| crystal | case | method | remark | hole-capture cross section of the 0 charge state at 150 K, direct multiphonon process [cm²] | hole-capture cross section of the 0 charge state at 450 K, direct multiphonon process [cm²] | hole capture coefficient Cp at 300 K by direct multiphonon capture, initial charge state 0 [cm³/s] | activation energy of the hole capture cross section near 300 K for charge state 0 [eV] |
|---|---|---|---|---|---|---|---|
| alpha-gallium mononitride | beryllium-for-gallium substitution paired with a nitrogen vacancy defect, spin-polarized, total moment 1 μB at charge state +1 and 0 μB at charge state 0 | HSE06 + one-dimensional multiphonon theory | one charge is never the lowest (negative U); other routes probably dominate; such values missed their lab check badly, and real capture can be far faster | 1.3e-16 | 5.8e-17 | 8.2e-10 | -0.02 |